Computed values

HSE06 hybrid DFT run on InPt9Ta2 in No. 123, point defect v_Pt (q = 0) (site 2 of 4), 24-atom supercell, elemental reference states (remark: doubtful: it includes the strain energy of another functional's geometry) finished: defect formation enthalpy ΔH_f = 2.21 eV
r2SCAN+rVV10 run on SnCuYS3 in No. 40 finished: calculated largest E_g near the Fermi energy = 1.517 eV, calculated occupied-unoccupied gap = 1.517 eV
DFT-LDA run on ZrIn2F6 in No. 12 (remark: doubtful: it includes the strain energy of another functional's geometry) finished: ΔH_f = -2.94 eV atom⁻¹
HSE06 hybrid DFT run on monoclinic zinc tungsten oxide, point defect As_Zn, 1/4 substitution finished: calculated largest E_g near the Fermi energy = 2.313 eV, calculated occupied-unoccupied gap = 0.851 eV, total spin magnetic moment of the cell = 1 μ_B, maximum local spin moment = 0.431 μ_B
r2SCAN meta-GGA run on Sn2GeSeTe2 in P3m1, P substituting for Se (next to 6 Sn), 1 in 6 finished: calculated largest E_g near the Fermi energy = 0.305 eV, calculated occupied-unoccupied gap = 0.000 eV
r2SCAN+D3(BJ) run on Cu5Sc6Mg in No. 65, point defect Sc_Cu (q = 0) (site 3 of 3), 36-atom supercell finished: D(E) averaged from about 0.4 eV below to about 0.4 eV above E_F = 0.811 states/eV per atom
r2SCAN meta-GGA run on Au8Ni4Ba in No. 139, point defect Ni_i (q = 0), 26-atom supercell, elemental reference states finished: defect formation enthalpy ΔH_f = 2.33 eV
DFT-LDA run on Ga2Cu7Ca3 in No. 12, point defect Si_Ga, 1/6 substitution finished: D(E) averaged from about 0.4 eV below to about 0.4 eV above E_F = 0.472 states/eV per atom
r2SCAN meta-GGA run on Ga2HgCd3Cu2Se8 in No. 5 finished: electron band mass = 0.05 mₑ
r2SCAN meta-GGA run on (11-20) GaZr2C surface in No. 160, d_slab = 4.9 Å finished: surface energy = 2.02 J/m^2
r2SCAN meta-GGA run on (110) Pt4CoFe3 surface in No. 123, d_slab = 9.5 Å finished: surface energy = 2.28 J/m^2
BEEF-vdW run on alpha-Zn3P2 in P42/nmc, Ru substituting for Zn (site 3 of 3), 1 in 24 (remark: doubtful: it includes the strain energy of another functional's geometry) finished: substitution energy E_sub = 1.50 eV